Simulation summary

scalar-relativistic LDA run on lutetium–bismuth neutral-atom pair in isolation, most stable electronic state found, E = 0 for the dissociated atoms (remark: not checked against measurements; lacks spin-orbit coupling, which matters here) finished: interaction energy (2 Å apart) = 2.476 eV, interaction energy (2.2 Å apart) = -1.188 eV, interaction energy (2.4 Å apart) = -2.718 eV, interaction energy (2.6 Å apart) = -3.119 eV
scalar-relativistic ωB97M-V run on an isolated pair of neutral Al and Re atoms, lowest electronic state found, relative to the separate atoms (remark: not checked against measurements; lacks spin-orbit coupling, which matters here) finished: interaction energy (0.9 Å apart) = 179.0 eV, interaction energy (1 Å apart) = 114.2 eV, interaction energy (1.1 Å apart) = 73.28 eV, interaction energy (1.2 Å apart) = 47.60 eV, interaction energy (1.3 Å apart) = 31.27 eV, interaction energy (1.4 Å apart) = 20.43 eV
scalar-relativistic PBE0 run on technetium–lead neutral-atom pair in isolation, most stable electronic state found, E = 0 for the dissociated atoms (remark: not checked against measurements; lacks spin-orbit coupling, which matters here) finished: interaction energy (1.1 Å apart) = 191.2 eV, interaction energy (1.2 Å apart) = 126.3 eV, interaction energy (1.3 Å apart) = 83.92 eV, interaction energy (1.4 Å apart) = 55.88 eV, interaction energy (1.5 Å apart) = 37.22 eV, interaction energy (1.6 Å apart) = 24.28 eV
scalar-relativistic CCSD(T) run on rhenium–platinum neutral-atom pair in isolation, most stable electronic state found, E = 0 for the dissociated atoms (remark: not checked against measurements; lacks spin-orbit coupling, which matters here) finished: interaction energy (1.8 Å apart) = 3.388 eV, interaction energy (2 Å apart) = -1.356 eV
scalar-relativistic ωB97M-V run on beryllium–krypton neutral-atom pair in isolation, most stable electronic state found, E = 0 for the dissociated atoms (remark: not checked against measurements) finished: interaction energy (2.4 Å apart) = 0.701 eV, interaction energy (2.6 Å apart) = 0.434 eV, interaction energy (2.8 Å apart) = 0.257 eV, interaction energy (3 Å apart) = 0.144 eV, interaction energy (3.25 Å apart) = 0.062 eV, interaction energy (3.5 Å apart) = 0.019 eV
scalar-relativistic r2SCAN run on germanium–iodine neutral-atom pair in isolation, most stable electronic state found, E = 0 for the dissociated atoms (remark: not checked against measurements) finished: interaction energy (2.2 Å apart) = -2.416 eV
scalar-relativistic r2SCAN run on nickel–bromine neutral-atom pair in isolation, most stable electronic state found, E = 0 for the dissociated atoms (remark: not checked against measurements) finished: interaction energy (0.25 Å apart) = 10018.5 eV, interaction energy (0.3 Å apart) = 6620.5 eV, interaction energy (0.35 Å apart) = 4383.8 eV, interaction energy (0.4 Å apart) = 2996.5 eV, interaction energy (0.45 Å apart) = 2132.8 eV, interaction energy (0.5 Å apart) = 1562.2 eV
scalar-relativistic CCSD(T) run on boron–platinum neutral-atom pair in isolation, most stable electronic state found, E = 0 for the dissociated atoms (remark: not checked against measurements; lacks spin-orbit coupling, which matters here) finished: interaction energy (0.8 Å apart) = 116.9 eV, interaction energy (0.9 Å apart) = 66.41 eV, interaction energy (1 Å apart) = 36.89 eV, interaction energy (1.1 Å apart) = 19.34 eV, interaction energy (1.2 Å apart) = 8.719 eV, interaction energy (1.3 Å apart) = 2.237 eV
scalar-relativistic MP2 run on nickel–zinc neutral-atom pair in isolation, most stable electronic state found, E = 0 for the dissociated atoms (remark: not checked against measurements) finished: interaction energy (1.3 Å apart) = 19.70 eV, interaction energy (2.2 Å apart) = -1.430 eV
scalar-relativistic PBE0 run on cobalt–krypton neutral-atom pair in isolation, most stable electronic state found, E = 0 for the dissociated atoms (remark: not checked against measurements) finished: interaction energy (1.2 Å apart) = 44.12 eV, interaction energy (1.3 Å apart) = 28.68 eV, interaction energy (1.4 Å apart) = 18.58 eV, interaction energy (1.5 Å apart) = 12.08 eV, interaction energy (1.6 Å apart) = 7.911 eV, interaction energy (1.8 Å apart) = 3.586 eV
scalar-relativistic CCSD(T) run on an isolated pair of neutral Br and Rb atoms, lowest electronic state found, relative to the separate atoms (remark: not checked against measurements) finished: interaction energy (1.2 Å apart) = 83.29 eV, interaction energy (1.3 Å apart) = 57.56 eV, interaction energy (1.4 Å apart) = 40.62 eV, interaction energy (1.5 Å apart) = 29.32 eV, interaction energy (1.6 Å apart) = 21.03 eV, interaction energy (1.8 Å apart) = 9.486 eV
scalar-relativistic CCSD(T) run on an isolated pair of neutral Mg and Rh atoms, lowest electronic state found, relative to the separate atoms (remark: not checked against measurements) finished: interaction energy (1.1 Å apart) = 56.88 eV, interaction energy (1.2 Å apart) = 35.85 eV, interaction energy (1.3 Å apart) = 22.57 eV, interaction energy (1.4 Å apart) = 14.27 eV, interaction energy (1.5 Å apart) = 9.032 eV, interaction energy (1.6 Å apart) = 5.371 eV